With BEEF-vdW, on RPBE's structures, we obtain for the (103) facet of CsAu2In5 [Immm, no. 71] (remark: relaxed again to a volume 11% larger than its try's) a COOH adsorption energy (BEEF-vdW) of -0.30 eV, an E_ads(COOH) − E_ads(HCOO) (BEEF-vdW) of 1.36 eV and a HCOO adsorption energy (BEEF-vdW) of -1.65 eV.